First-principles data

formula, system, method, remark, thermochemical threshold Eth(0 K) [eV]
"dissociative ionization of gaseous GeOI2 by electron impact to give rearranged GeOI⁺, neutral I and 2 outgoing electrons", -, B2GP-PLYP-D3(BJ)//ωB97X-D3(BJ), not checked against measurements, 10.33
gas-phase dissociative ionization e⁻ + Mo(MeCp)(CO)(NO) → Mo(MeCp)(CO)⁺ + NO + 2 e⁻, -, PBE0-D3(BJ)//ωB97X-D3(BJ), not checked against measurements, 9.59
the gas-phase dissociative electron attachment e⁻ + HfCl(NMe2)2 → HfCl(NMe2) + NMe2⁻, -, B2GP-PLYP-D3(BJ)//ωB97X-D3(BJ), not checked against measurements; the spin-orbit correction may lower a closed shell slightly too much, 3.47
gas-phase dissociative ionization e⁻ + Et2S → CH3CH2S⁺ (rearranged) + C2H5 + 2 e⁻, parent molecule: diethyl sulfide, CCSD(T)//ωB97X-D3(BJ), not checked against measurements, 10.26